Relaxed structures from a DFT study of these cases:
- N on O's site with added H near the interface of amorphous SiO2 on amorphous InGaZnO4
- N on O's site near the interface of amorphous SiO2 on amorphous InGaZnO4

They can include metastable forms and reference structures, such as a clean host or a free molecule. Learned potentials proposed many of the starting structures, and made any amorphous part.

A periodic cell (Ga20HIn20NO149Si35Zn20, charge +6), relaxed in r2SCAN:
246
Lattice="11 0 0 0 11 0 0 0 26.3236" pbc="T T T"
Zn 8.694 1.907 0.089
O 6.845 4.428 0.145
Si 9.28 9.944 0.08
O 7.621 9.957 0.237
O 6.656 1.788 0.322
Zn 0.63 5.732 0.343
O 4.4 10.313 0.351
O 9.847 0.432 0.459
Ga 6.117 0.03 0.555
O 1.842 2.408 0.597
O 4.581 3.616 0.648
O 1.66 7.409 0.581
O 1.696 10.285 0.672
In 5.421 5.785 0.928
O 6.931 7.244 0.954
O 9.996 8.891 1.088
O 9.715 5.709 1.253
In 0.675 0.931 1.508
O 9.142 3.012 1.665
Zn 2.889 3.71 1.784
Ga 0.87 8.717 1.796
In 8.773 7.41 2.018
O 1.151 4.777 2.069
Zn 4.303 9.676 2.446
O 5.934 10.984 2.382
Ga 10.464 3.989 2.464
O 4.316 5.578 2.65
Zn 7.778 2.591 2.819
O 2.511 8.698 2.857
O 0.376 10.447 3.041
O 10.839 7.627 3.136
O 3.28 0.175 3.228
O 0.335 2.3 3.23
Zn 3.619 7.203 3.514
O 3.321 2.967 3.587
O 6.147 3.006 3.64
O 8.074 8.671 3.566
In 4.805 1.411 3.658
Zn 0.72 5.99 3.713
Zn 7.313 10.424 3.653
Ga 5.449 4.716 3.84
O 6.983 5.769 3.861
Ga 1.978 10.221 4.025
O 8.32 1.19 4.08
O 10.145 4.761 4.133
O 5.017 8.438 4.16
In 10.346 0.734 4.515
Ga 1.783 2.571 4.48
Zn 6.752 7.606 4.713
O 2.34 6.369 4.756
In 9.848 8.472 4.837
O 5.955 0.119 5.023
In 8.437 5.128 5.248
O 1.429 0.918 5.277
O 4.738 4.903 5.513
O 1.726 9.342 5.602
O 9.638 10.263 5.737
O 1.623 3.894 5.807
Zn 4.919 9.567 5.764
In 7.172 1.539 5.894
O 8.459 7.132 5.861
Ga 2.996 5.148 6.127
O 0.058 7.183 6.102
Ga 1.821 7.623 6.085
O 10.118 2.414 6.214
O 7.367 3.626 6.366
O 5.33 2.119 6.877
Zn 0.076 4.109 6.865
O 6.074 8.382 6.945
N 9.225 1.986 6.993
Ga 5.46 3.984 6.979
O 3.768 10.451 7.005
In 1.658 10.809 7.182
O 9.415 5.038 7.311
O 2.949 6.777 7.275
Ga 9.824 6.909 7.441
H 8.505 0.114 7.684
O 3.664 4.25 7.707
Ga 4.346 0.934 7.82
O 7.547 0.038 7.876
Zn 5.135 6.931 7.95
O 6.286 5.339 7.969
Ga 7.371 9 8.046
O 10.868 0.446 8.068
O 9.218 2.437 8.152
O 9.084 8.408 8.238
Ga 7.835 4.326 8.352
O 2.68 1.476 8.496
O 1.383 9.205 8.668
Zn 10.398 9.698 8.709
Ga 2.56 3.326 8.75
O 0.702 3.629 8.82
O 0.19 6.511 8.811
O 6.83 2.929 9.314
In 2.161 7.304 9.337
Zn 0.024 1.806 9.387
O 5.149 0.519 9.474
Ga 6.946 1.078 9.469
O 4.332 7.706 9.533
Ga 10.672 5.028 9.705
O 6.924 9.068 9.841
O 8.813 4.921 9.889
In 4.974 9.493 10.316
O 3.39 3.213 10.436
Zn 5.38 3.742 10.461
O 3.018 5.853 10.641
Zn 1.248 9.865 10.568
O 10.138 10.087 10.677
O 6.037 5.548 10.767
O 1.063 0.925 10.873
In 3.163 1.194 10.872
O 7.724 0.504 11.001
O 3.25 10.185 11.207
O 9.805 2.349 11.309
Ga 7.799 5.67 11.315
Ga 4.591 6.565 11.259
O 0.443 4.968 11.371
O 1.541 8.115 11.352
In 8.317 9.371 11.408
Zn 2.37 4.405 11.646
Ga 10.448 0.65 11.777
O 8.558 7.242 11.816
O 5.648 2.438 11.932
In 7.795 2.282 12.12
O 4.905 8.226 12.164
Zn 10.425 3.8 12.571
O 7.733 4.344 12.643
In 0.476 6.806 12.572
O 3.34 1.532 12.961
In 2.868 8.942 13.014
O 4.526 5.621 13.102
Si 4.961 1.744 13.297
O 9.892 10.828 13.28
O 7.508 9.361 13.422
O 5.739 0.372 13.507
O 2.3 4.324 13.598
O 10.441 8.271 13.609
O 10.258 5.455 13.661
O 2.306 6.946 13.695
Ga 5.869 8.554 13.74
Zn 8.633 7.603 13.791
O 1.377 10.124 13.771
O 0.006 2.462 13.906
O 8.347 1.854 14.137
In 6.104 4.489 14.052
Si 3.191 5.64 14.079
Si 10.846 9.771 14.104
In 2.1 2.385 14.429
O 6.731 7.052 14.437
Zn 7.404 0.105 14.453
O 4.983 2.838 14.461
O 4.332 9.053 14.66
Si 9.703 2.341 14.943
Si 9.991 5.309 15.263
O 9.418 3.827 15.515
O 3.697 5.593 15.595
O 8.879 6.471 15.635
O 10.331 9.806 15.644
O 6.717 4.921 15.917
Si 7.24 6.409 15.903
O 10.109 1.349 16.126
O 0.353 5.588 16.051
Si 4.309 9.685 16.2
O 5.66 10.583 16.281
O 2.115 2.074 16.351
O 3.01 10.588 16.42
O 8.041 10.869 16.498
Si 9.691 10.879 16.659
O 4.491 3.657 17.131
O 6.812 7.36 17.11
Si 3.775 5.083 17.158
Si 2.652 0.916 17.328
O 4.449 8.512 17.276
Si 6.673 0.202 17.397
O 6.451 1.793 17.514
Si 0.742 5.513 17.631
O 2.268 4.994 17.72
Si 5.456 7.477 18.02
O 3.988 1.337 18.149
Si 5.098 2.521 18.087
O 4.671 6.077 18.064
O 0.622 7.003 18.245
O 10.1 10.6 18.169
O 1.526 0.54 18.399
O 10.704 4.52 18.36
O 6.613 10.49 18.831
O 10.326 2 18.992
Si 0.064 0.576 19.064
O 5.44 3.181 19.517
O 5.955 8.032 19.454
Si 10.459 3.484 19.583
O 2.632 8.032 19.633
Si 1.143 7.39 19.724
Si 5.948 9.574 20.007
O 4.385 9.9 20.268
O 9.11 3.857 20.406
O 3.192 4.244 20.446
O 0.18 8.459 20.455
O 0.192 0.076 20.578
O 0.737 3.482 20.571
O 1.212 6.043 20.607
Si 4.747 3.963 20.74
Si 3.346 8.814 20.864
O 5.426 5.419 21.024
Si 1.757 4.607 21.075
Si 0.628 9.738 21.357
O 6.681 9.759 21.423
O 2.21 9.62 21.681
O 4.057 7.684 21.807
Si 8.77 3.973 21.973
O 4.868 3.047 22.067
Si 5.009 6.446 22.202
O 7.483 3.109 22.423
O 8.5 5.521 22.369
O 1.855 4.667 22.696
O 10.11 3.544 22.788
O 6.366 7.071 22.826
O 8.817 8.12 22.755
O 10.88 9.767 22.775
O 6.075 0.905 22.921
Si 6.775 10.457 22.892
Si 6.085 2.505 22.966
Si 7.946 6.818 23.087
O 8.374 10.694 23.127
O 4.298 5.545 23.383
Si 9.429 9.495 23.357
Si 2.874 4.964 23.893
O 6.132 9.628 24.139
Si 10.477 3.438 24.341
O 5.77 2.984 24.502
O 0.604 2.3 24.612
O 7.937 6.677 24.737
O 2.915 3.575 24.768
O 2.33 6.174 24.871
O 9.015 3.117 25.041
O 9.616 9.359 24.96
O 2.789 0.801 25.091
O 10.803 4.854 25.122
O 2.802 8.976 25.059
Si 2.084 2.276 25.288
In 6.493 8.161 25.446
Si 2.823 7.482 25.713
In 8.723 5.096 25.853
Si 2.921 10.379 25.891
Si 5.868 3.156 26.085
O 4.413 7.242 26.127

A periodic cell (Ga20HIn20NO149Si35Zn20, charge +6), relaxed in r2SCAN:
246
Lattice="11 0 0 0 11 0 0 0 26.3236" pbc="T T T"
O 6.808 4.382 0.129
Si 9.237 9.892 0.114
O 6.603 1.733 0.227
Zn 8.644 1.886 0.166
O 7.575 9.894 0.233
O 4.354 10.271 0.348
Zn 0.578 5.685 0.355
O 9.787 0.381 0.515
Ga 6.081 10.99 0.5
O 1.758 2.354 0.612
O 4.526 3.588 0.6
O 1.618 7.355 0.568
O 1.627 10.245 0.69
In 5.36 5.74 0.85
O 6.879 7.201 0.937
O 9.938 8.831 1.127
O 9.662 5.642 1.284
In 0.61 0.878 1.576
Zn 2.859 3.644 1.749
O 9.164 2.891 1.78
Ga 0.853 8.655 1.79
In 8.685 7.335 2.047
O 1.141 4.724 2.059
O 5.958 10.976 2.34
Zn 4.324 9.653 2.414
Ga 10.47 3.936 2.506
O 4.359 5.6 2.625
O 2.52 8.662 2.815
Zn 7.883 2.437 3.041
O 3.285 0.193 3.091
O 10.868 7.546 3.109
O 0.371 10.375 3.14
O 0.341 2.238 3.311
O 6.138 3.032 3.313
In 4.818 1.448 3.534
Zn 3.676 7.21 3.496
O 3.317 2.97 3.558
O 8.092 8.67 3.614
Ga 5.566 4.731 3.731
Zn 0.794 5.941 3.696
Zn 7.244 10.388 3.651
O 7.064 5.839 3.831
Ga 2.061 10.198 3.977
O 5.056 8.487 4.12
O 8.392 0.99 4.245
O 10.221 4.733 4.174
Ga 1.824 2.531 4.487
In 10.447 0.664 4.694
O 2.404 6.335 4.74
Zn 6.769 7.61 4.79
In 9.903 8.404 4.773
O 5.851 0.23 5.017
In 8.476 5.081 5.232
O 1.588 0.842 5.262
O 4.798 4.844 5.396
O 2.345 9.309 5.577
Zn 4.874 9.605 5.744
O 1.68 3.851 5.827
O 8.594 7.07 5.852
O 9.977 10.074 5.922
O 7.327 3.51 5.989
In 7.249 1.322 6.101
Ga 3.078 5.095 6.07
O 0.182 7.261 6.115
Ga 1.949 7.62 6.07
O 10.112 2.434 6.253
Ga 5.649 4.011 6.819
O 6.137 8.323 6.81
Zn 0.121 4.098 6.877
N 9.218 2.01 7.055
In 1.972 10.736 7.16
O 3.065 6.729 7.254
O 4.06 10.448 7.295
O 5.677 2.185 7.359
O 9.415 5.005 7.388
Ga 9.901 6.913 7.416
O 3.839 4.235 7.632
O 0.2 0.516 7.82
O 6.421 5.436 7.779
Zn 5.104 6.945 7.836
O 7.475 10.937 7.798
Ga 7.409 9.027 7.922
Ga 4.54 0.983 8.071
Zn 10.266 9.89 8.079
O 9.3 2.343 8.229
O 9.076 8.36 8.233
O 1.425 9.144 8.512
O 2.829 1.554 8.588
Ga 7.889 4.658 8.56
H 6.497 2.698 8.704
Ga 2.743 3.437 8.776
O 0.859 3.706 8.806
O 0.257 6.473 8.766
Zn 0.389 1.817 9.105
In 2.185 7.326 9.3
O 6.951 3.196 9.43
O 4.417 7.714 9.494
Ga 7.131 0.322 9.572
Ga 10.759 5.037 9.739
O 5.267 0.585 9.759
O 6.975 9.363 9.84
O 8.9 5.112 10.039
In 4.9 9.508 10.317
Zn 1.023 9.836 10.345
O 10.041 10.194 10.253
O 3.463 3.255 10.504
Zn 5.401 3.822 10.623
O 3.066 5.885 10.588
O 0.968 0.979 10.768
O 6.119 5.646 10.751
In 3.048 1.211 10.907
O 7.976 0.576 11.136
O 3.13 10.184 11.128
Ga 4.626 6.612 11.23
O 1.435 8.159 11.291
Ga 10.202 0.745 11.41
O 9.758 2.549 11.396
O 0.52 4.996 11.399
Ga 7.833 5.752 11.485
In 8.51 9.378 11.488
Zn 2.428 4.467 11.666
O 8.633 7.316 11.93
O 5.696 2.536 12.059
O 4.879 8.274 12.148
In 7.809 2.406 12.179
Zn 10.574 3.799 12.645
In 0.421 6.847 12.554
O 7.639 4.443 12.771
In 2.79 9.004 12.947
O 9.902 10.682 12.89
O 3.324 1.558 12.959
O 4.49 5.625 13.067
Si 4.939 1.755 13.329
O 5.705 0.373 13.504
O 7.489 9.394 13.47
O 2.28 4.353 13.619
O 2.287 6.99 13.639
O 10.245 5.478 13.65
O 10.483 8.295 13.691
Ga 5.822 8.621 13.746
O 1.377 10.225 13.779
Zn 8.627 7.741 13.923
O 0.029 2.49 14.032
Si 10.833 9.863 13.979
In 5.993 4.492 14.136
Si 3.159 5.69 14.06
O 8.397 1.798 14.151
O 6.641 7.099 14.449
Zn 7.358 0.129 14.485
In 2.134 2.413 14.486
O 4.891 2.81 14.536
O 4.263 9.105 14.638
Si 9.683 2.397 14.997
Si 9.928 5.354 15.242
O 9.304 3.893 15.478
O 10.192 10.056 15.455
O 3.691 5.641 15.572
O 8.815 6.528 15.605
Si 7.17 6.463 15.901
O 6.66 4.972 15.964
O 0.273 5.608 16.063
Si 4.253 9.715 16.188
O 10.017 1.496 16.27
O 5.612 10.604 16.281
O 2.056 2.097 16.407
O 2.965 10.624 16.442
O 7.987 10.903 16.541
Si 9.635 10.975 16.649
O 4.439 3.691 17.119
Si 3.738 5.125 17.144
O 6.774 7.415 17.116
O 4.394 8.534 17.259
Si 6.607 0.233 17.413
Si 2.618 0.941 17.371
O 6.407 1.829 17.494
Si 0.683 5.502 17.636
O 2.227 5.034 17.68
Si 5.409 7.516 18.017
Si 5.063 2.563 18.077
O 4.633 6.11 18.056
O 10.136 10.562 18.1
O 3.965 1.371 18.167
O 0.539 6.976 18.281
O 10.69 4.454 18.35
O 1.519 0.563 18.468
O 6.522 10.536 18.853
O 10.253 1.944 19.03
Si 0.031 0.539 19.069
O 5.428 3.233 19.493
O 5.9 8.062 19.453
Si 10.425 3.437 19.587
O 2.566 7.997 19.665
Si 1.078 7.348 19.757
Si 5.878 9.596 20.025
O 4.311 9.89 20.293
O 9.087 3.85 20.407
O 3.154 4.236 20.416
O 0.114 8.399 20.509
O 0.115 0.009 20.573
O 0.709 3.421 20.568
O 1.149 5.987 20.617
Si 4.71 3.974 20.726
Si 3.284 8.791 20.889
O 5.378 5.429 21.035
Si 1.719 4.557 21.069
Si 0.563 9.695 21.383
O 6.623 9.765 21.438
O 2.146 9.592 21.705
O 4.005 7.672 21.838
O 4.824 3.029 22.03
Si 8.726 3.966 21.97
Si 4.955 6.431 22.231
O 8.445 5.518 22.345
O 7.435 3.103 22.407
O 1.824 4.601 22.687
O 10.047 3.532 22.81
O 8.756 8.115 22.771
O 10.823 9.755 22.802
O 6.029 0.904 22.926
Si 6.035 2.504 22.948
O 6.311 7.054 22.87
Si 6.723 10.455 22.912
Si 7.901 6.8 23.094
O 8.321 10.678 23.164
O 4.247 5.504 23.391
Si 9.377 9.48 23.39
Si 2.82 4.918 23.895
O 6.071 9.634 24.161
Si 10.42 3.397 24.361
O 5.703 3.009 24.466
O 0.544 2.253 24.608
O 7.912 6.648 24.741
O 2.838 3.54 24.788
O 2.268 6.147 24.841
O 9.589 9.329 24.988
O 2.732 0.764 25.111
O 8.975 3.071 25.088
O 10.757 4.816 25.133
O 2.731 8.952 25.063
Si 2.013 2.232 25.304
In 6.456 8.135 25.433
Si 2.768 7.448 25.688
In 8.681 5.068 25.862
Si 2.859 10.344 25.911
Si 5.825 3.12 26.053
O 4.364 7.213 26.073

A periodic cell (Ga20In20NO149Si35Zn20, charge +5), relaxed in HSE06:
245
Lattice="11 0 0 0 11 0 0 0 26.3236" pbc="T T T"
O 6.823 4.467 0.097
Si 9.277 9.987 0.071
Zn 8.69 1.976 0.172
O 7.619 10.006 0.195
O 6.649 1.823 0.321
O 4.443 10.331 0.313
Zn 0.53 5.753 0.376
O 9.852 0.47 0.454
O 1.623 7.406 0.54
Ga 6.126 0.075 0.585
O 1.831 2.39 0.609
O 4.569 3.648 0.616
O 1.73 10.29 0.675
In 5.393 5.794 0.904
O 6.847 7.31 0.961
O 9.638 5.835 1.135
O 9.98 8.954 1.104
In 0.686 0.892 1.511
O 9.157 3.01 1.777
Zn 2.9 3.671 1.797
Ga 0.886 8.704 1.797
In 8.723 7.466 1.957
O 1.105 4.739 2.062
O 5.998 10.977 2.4
Zn 4.421 9.624 2.546
Ga 10.547 3.833 2.595
O 4.347 5.573 2.645
O 2.545 8.665 2.815
Zn 7.851 2.525 2.993
O 0.436 10.423 3.043
O 10.852 7.61 3.101
O 3.388 0.12 3.27
O 0.394 2.221 3.286
O 6.138 3.001 3.545
Zn 3.621 7.176 3.545
O 3.34 2.909 3.576
O 8.062 8.635 3.567
In 4.868 1.393 3.723
Zn 0.714 5.972 3.685
Zn 7.354 10.417 3.702
Ga 5.475 4.695 3.824
O 7.007 5.726 3.911
Ga 2.046 10.171 3.997
O 8.383 1.122 4.222
O 10.17 4.717 4.178
O 5.03 8.408 4.186
Ga 1.859 2.504 4.537
In 10.422 0.655 4.6
O 2.335 6.308 4.746
Zn 6.762 7.555 4.764
In 9.823 8.374 4.8
O 5.985 0.087 5.047
O 1.525 0.831 5.267
In 8.445 5.056 5.289
O 4.756 4.858 5.495
O 2.03 9.266 5.584
O 9.781 10.13 5.74
O 1.691 3.829 5.849
Zn 4.952 9.544 5.828
O 8.482 7.055 5.856
In 7.235 1.343 6.129
O 0.04 7.199 6.108
Ga 1.801 7.561 6.067
Ga 3.035 5.123 6.157
O 10.172 2.363 6.255
O 7.415 3.523 6.383
O 5.311 2.106 6.852
Ga 5.531 3.957 6.943
Zn 0.12 4.094 6.876
O 6.165 8.378 6.941
N 9.291 1.945 7.034
O 3.908 10.426 7.193
In 1.835 10.685 7.156
O 9.447 5.003 7.334
O 2.822 6.685 7.29
Ga 9.797 6.915 7.457
O 3.778 4.275 7.737
O 7.321 0.117 7.898
O 0.087 0.422 7.901
Ga 4.41 0.981 7.927
O 6.393 5.313 7.919
Ga 7.393 9.226 8.016
Zn 5.408 6.95 8.085
O 9.328 2.346 8.189
O 9.049 8.446 8.197
Ga 7.885 4.276 8.377
O 2.718 1.548 8.538
Zn 10.358 9.784 8.494
O 1.388 9.155 8.636
Ga 2.665 3.406 8.795
O 0.796 3.683 8.828
O 0.142 6.519 8.836
Zn 0.394 1.753 9.158
O 6.86 2.917 9.334
In 2.148 7.285 9.303
Ga 6.971 1.045 9.482
O 4.355 7.707 9.504
O 5.097 0.62 9.646
Ga 10.678 5.019 9.724
O 6.889 9.136 9.826
O 8.821 4.922 9.913
In 4.928 9.52 10.277
O 3.421 3.233 10.496
Zn 5.42 3.732 10.48
Zn 1.169 9.839 10.506
O 10.098 10.137 10.521
O 3.017 5.885 10.628
O 6.028 5.577 10.736
O 1.041 0.945 10.827
In 3.146 1.194 10.889
O 7.781 0.557 11.036
Ga 4.588 6.595 11.239
O 3.199 10.178 11.181
Ga 7.789 5.697 11.309
O 1.507 8.118 11.345
In 8.318 9.396 11.342
O 9.772 2.446 11.413
O 0.454 4.999 11.389
Ga 10.344 0.701 11.603
Zn 2.377 4.445 11.652
O 8.526 7.281 11.795
O 5.684 2.503 12.019
In 7.808 2.347 12.145
O 4.876 8.255 12.143
Zn 10.484 3.816 12.62
In 0.456 6.833 12.576
O 7.674 4.41 12.661
O 3.341 1.55 12.963
In 2.831 8.955 12.973
O 4.512 5.653 13.11
O 9.918 10.848 13.146
Si 4.954 1.766 13.327
O 7.487 9.408 13.356
O 5.718 0.394 13.546
O 2.304 4.343 13.606
O 10.418 8.308 13.587
O 10.253 5.487 13.673
O 2.288 6.963 13.689
Ga 5.842 8.628 13.706
Zn 8.6 7.666 13.764
O 1.377 10.125 13.785
O 0.031 2.521 14.005
In 6.057 4.486 14.036
Si 10.828 9.822 14.034
Si 3.177 5.667 14.079
O 8.369 1.87 14.151
Zn 7.434 0.13 14.396
In 2.121 2.415 14.439
O 4.93 2.854 14.495
O 6.712 7.16 14.451
O 4.296 9.087 14.633
Si 9.697 2.386 14.976
Si 9.95 5.344 15.263
O 9.36 3.872 15.518
O 3.661 5.607 15.601
O 8.845 6.509 15.617
O 10.27 9.899 15.561
O 6.669 4.98 15.872
Si 7.208 6.459 15.876
O 0.299 5.6 16.078
O 10.055 1.411 16.187
Si 4.273 9.68 16.182
O 2.111 2.052 16.343
O 5.615 10.577 16.285
O 2.973 10.564 16.453
O 8.005 10.88 16.49
Si 9.652 10.916 16.638
O 4.457 3.67 17.149
O 6.8 7.357 17.127
Si 3.742 5.096 17.157
O 4.425 8.489 17.236
Si 2.626 0.906 17.334
Si 6.634 0.206 17.376
O 6.413 1.796 17.488
Si 0.703 5.502 17.645
O 2.235 5.004 17.714
Si 5.431 7.478 18.004
O 3.961 1.333 18.148
Si 5.067 2.515 18.077
O 4.638 6.085 18.063
O 10.09 10.592 18.131
O 0.572 6.984 18.271
O 1.494 0.569 18.41
O 10.686 4.49 18.376
O 6.577 10.505 18.814
O 10.27 1.976 19.038
Si 0.028 0.561 19.056
O 5.918 8.047 19.434
O 5.428 3.141 19.514
Si 10.42 3.467 19.602
O 2.591 8.053 19.616
Si 1.126 7.367 19.734
Si 5.922 9.585 19.986
O 4.363 9.899 20.276
O 9.082 3.871 20.427
O 3.154 4.133 20.427
O 0.158 8.402 20.501
O 0.154 0.02 20.554
O 0.691 3.465 20.593
O 1.253 6.01 20.588
Si 4.713 3.91 20.727
Si 3.319 8.81 20.852
O 5.348 5.385 20.975
Si 1.746 4.564 21.068
Si 0.605 9.707 21.36
O 6.684 9.785 21.381
O 2.188 9.613 21.675
O 4.012 7.659 21.774
Si 8.755 3.965 21.999
O 4.86 3.016 22.061
Si 4.975 6.424 22.152
O 7.463 3.107 22.433
O 8.506 5.505 22.434
O 1.858 4.644 22.681
O 6.356 7.057 22.685
O 10.083 3.504 22.806
O 8.812 8.109 22.764
O 10.865 9.76 22.778
O 6.077 0.892 22.925
Si 6.768 10.442 22.865
Si 6.072 2.489 22.971
Si 7.901 6.828 23.066
O 8.362 10.675 23.116
O 4.29 5.535 23.354
Si 9.418 9.486 23.363
Si 2.861 4.974 23.879
O 6.117 9.567 24.06
Si 10.465 3.448 24.358
O 5.749 2.97 24.497
O 0.593 2.315 24.633
O 7.814 6.71 24.71
O 2.885 3.599 24.779
O 2.318 6.214 24.802
O 9.623 9.379 24.964
O 2.789 0.818 25.097
O 9.015 3.144 25.084
O 10.786 4.881 25.088
O 2.806 8.998 25.06
Si 2.074 2.286 25.3
In 6.422 8.208 25.467
Si 2.793 7.492 25.686
In 8.69 5.151 25.78
Si 2.95 10.395 25.896
Si 5.861 3.179 26.075
O 4.375 7.234 26.105

A periodic cell (Ga20In20O150Si35Zn20), relaxed in r2SCAN:
245
Lattice="11 0 0 0 11 0 0 0 26.3236" pbc="T T T"
O 6.883 4.599 0.039
Si 9.408 10.107 0.146
O 7.744 10.172 0.255
O 10.101 0.564 0.408
Zn 8.923 2.094 0.445
O 6.82 1.965 0.501
Zn 0.578 5.841 0.51
O 2.062 2.483 0.643
O 1.624 7.57 0.553
O 4.681 3.712 0.679
O 2.252 10.5 0.743
Ga 6.291 0.222 0.788
In 5.483 5.896 1.007
O 9.68 6.059 1.018
O 6.842 7.484 1.102
O 10.058 9.041 1.169
In 0.985 0.915 1.561
O 9.228 3.293 1.908
Zn 3.007 3.827 1.922
In 8.777 7.553 2.049
Ga 0.897 8.693 2.027
O 1.216 4.801 2.071
O 5.874 10.891 2.503
Ga 10.744 3.867 2.731
O 4.386 5.54 2.714
Zn 4.366 9.603 2.867
O 2.542 8.626 2.987
O 0.585 10.431 2.963
Zn 8.004 2.454 3.107
O 10.806 7.608 3.192
O 8.677 0.705 3.256
O 0.577 2.22 3.278
O 3.358 0.132 3.525
O 3.486 2.947 3.655
O 6.281 2.956 3.667
Zn 3.651 7.139 3.71
O 8.084 8.577 3.717
In 4.949 1.358 3.934
Ga 5.509 4.623 3.914
Zn 7.381 10.395 3.871
O 7.026 5.682 4.044
O 10.216 4.803 4.229
Zn 0.622 6.132 4.221
O 5.121 8.347 4.231
Ga 1.964 10.164 4.301
In 10.327 0.63 4.571
Ga 1.976 2.475 4.58
O 2.384 6.384 4.923
Zn 6.793 7.487 4.912
In 9.816 8.469 4.941
O 6.113 0.137 5.223
In 8.49 4.931 5.388
O 1.693 0.909 5.479
O 0.27 9.863 5.478
O 4.722 4.816 5.558
O 9.557 2.254 5.676
O 1.504 3.84 5.745
O 2.823 9.261 5.737
O 8.627 6.97 5.944
Zn 4.932 9.502 5.94
O 8.797 10.474 5.853
O 0.212 7.191 6.121
Ga 2.919 5.056 6.174
In 7.694 1.292 6.466
Ga 1.945 7.782 6.467
Zn 10.775 3.472 6.591
O 7.343 3.631 6.598
O 6.168 8.127 6.882
O 5.53 2.013 7.047
Ga 5.425 3.857 6.996
Zn 10.025 10.134 7.34
In 2.042 10.694 7.254
O 9.552 4.868 7.424
O 3.038 6.555 7.399
Ga 9.926 6.84 7.458
O 3.527 3.943 7.594
O 4.247 10.18 7.728
Zn 5.107 6.798 7.968
Ga 7.369 9.022 7.983
Ga 4.651 0.903 8.113
O 9.164 8.508 8.103
O 7.171 10.911 8.068
O 1.591 8.791 8.177
O 0.257 0.148 8.322
O 5.952 5.054 8.313
O 2.827 1.311 8.475
O 8.715 2.047 8.51
Ga 7.957 3.855 8.462
O 0.557 3.396 8.645
Ga 2.393 3.097 8.672
O 0.177 6.451 8.857
Zn 10.561 1.702 9.277
In 2.184 7.114 9.384
Ga 7.183 1.087 9.527
Ga 10.618 4.849 9.494
O 4.324 7.625 9.55
O 6.75 2.959 9.806
O 6.83 8.831 9.769
O 5.18 0.674 9.905
O 8.778 4.836 9.903
In 4.809 9.56 9.927
Zn 0.862 9.727 9.89
Zn 5.162 4.172 9.982
O 3.347 3.191 10.329
O 3.135 5.815 10.732
O 10.184 10.228 10.727
In 3.042 1.126 10.818
O 2.885 10.079 10.773
O 0.983 1.359 10.909
O 6.051 5.718 10.919
In 8.385 9.315 11.02
O 1.267 8.099 11.113
O 7.753 0.53 11.192
O 0.417 4.932 11.204
Ga 7.839 5.732 11.278
Ga 4.616 6.735 11.348
O 9.736 2.42 11.358
Zn 2.292 4.338 11.524
O 8.853 7.214 11.697
Ga 10.502 0.739 11.803
In 7.725 2.654 11.81
O 4.71 8.478 12.094
In 0.126 6.865 12.311
O 5.679 2.597 12.42
Zn 10.576 3.761 12.52
O 7.702 4.551 12.707
In 2.626 8.96 12.683
O 3.328 1.273 12.913
O 7.478 9.378 12.955
O 4.446 5.754 13.175
Zn 7.768 0.234 13.42
Si 4.883 1.556 13.428
O 9.884 10.944 13.356
O 5.719 0.174 13.52
O 2.288 4.303 13.495
O 2.098 6.96 13.483
O 10.316 5.415 13.611
Ga 5.696 9.115 13.591
Zn 8.452 7.797 13.656
O 10.332 8.311 13.658
In 5.841 4.261 13.818
O 1.311 10.107 13.757
O 8.313 2.008 13.955
O 0.036 2.498 13.964
Si 3.015 5.725 13.979
Si 10.786 9.797 14.127
In 2.232 2.403 14.399
O 6.566 7.588 14.448
O 4.068 9.214 14.564
O 4.58 2.57 14.665
Si 9.63 2.396 14.853
Si 9.821 5.352 15.146
O 8.628 6.466 15.374
O 9.299 3.868 15.465
O 6.336 5.112 15.561
O 3.338 5.644 15.566
Si 6.977 6.556 15.644
O 10.302 9.882 15.685
O 9.899 1.431 16.112
O 0.061 5.697 16.119
Si 4.109 9.732 16.111
O 5.433 10.654 16.247
O 1.935 2.073 16.323
O 2.807 10.579 16.535
O 7.931 10.818 16.534
Si 9.546 10.947 16.632
O 4.353 3.752 17.142
Si 3.557 5.14 17.099
O 6.682 7.235 17.079
O 4.33 8.513 17.135
Si 6.54 0.245 17.252
Si 2.498 0.973 17.334
O 6.318 1.85 17.383
Si 0.55 5.541 17.642
O 2.064 4.973 17.716
Si 5.312 7.493 17.909
Si 4.986 2.559 18.009
O 4.424 6.151 18.024
O 3.856 1.408 18.117
O 10.005 10.72 18.158
O 0.528 7.029 18.29
O 1.405 0.727 18.491
O 10.546 4.575 18.466
O 6.465 10.596 18.734
Si 10.928 0.652 19.108
O 10.153 2.066 19.201
O 5.821 8.102 19.331
O 5.4 3.122 19.476
O 2.59 8.149 19.569
Si 10.35 3.573 19.718
Si 1.154 7.41 19.717
Si 5.896 9.639 19.897
O 4.359 9.983 20.287
O 3.144 4.012 20.483
O 0.174 8.407 20.527
O 0.082 0.03 20.584
O 9.078 4.043 20.622
O 1.385 6.06 20.562
O 0.661 3.564 20.657
Si 4.727 3.873 20.726
Si 3.331 8.869 20.825
O 5.283 5.39 20.89
Si 1.787 4.605 21.105
O 6.74 9.824 21.254
Si 0.599 9.73 21.375
O 4.045 7.702 21.714
O 2.194 9.663 21.654
O 4.976 3.039 22.091
Si 5.024 6.463 22.074
Si 8.815 3.992 22.216
O 6.475 7.032 22.438
O 7.549 3.061 22.56
O 1.924 4.769 22.709
O 8.907 8.08 22.845
O 10.921 9.748 22.821
Si 6.838 10.406 22.779
O 6.119 0.852 22.916
O 10.177 3.484 22.922
O 8.548 5.463 22.863
O 8.432 10.668 23.024
Si 6.133 2.451 23.05
Si 7.873 6.901 23.2
O 4.378 5.628 23.332
Si 9.466 9.495 23.42
Si 2.937 5.126 23.909
O 6.267 9.379 23.864
Si 10.589 3.5 24.487
O 5.817 2.884 24.59
O 0.77 2.408 24.699
O 3.016 3.76 24.801
O 2.407 6.393 24.784
O 7.638 6.886 24.813
O 3.034 0.982 25.02
O 2.94 9.122 25.034
O 9.664 9.469 25.013
O 10.909 4.974 25.119
O 9.155 3.188 25.232
Si 2.269 2.408 25.347
In 8.746 5.287 25.724
Si 2.828 7.648 25.745
In 6.311 8.506 25.676
Si 3.262 10.544 25.816
Si 5.98 3.244 26.159
O 4.384 7.348 26.234
O 4.879 10.399 26.22
